oxygen vacancy near the GeO2/Ge(110) interface, layer: amorphous GeO2, distance from interface 1: 0.6 Å, bonded atoms: 2 Ge
functional: HSE06
remark: one site in one model; one charge is only metastable; this method missed its lab check
ε_vert(+2→+1) − E_V(Ge): -0.25 eV
reorganisation energy released in charge state +1 after vertical charge transition from +2: 0.27 eV
ΔQ between the relaxed geometries of charge states +2 and +1: 4.0 amu^½ Å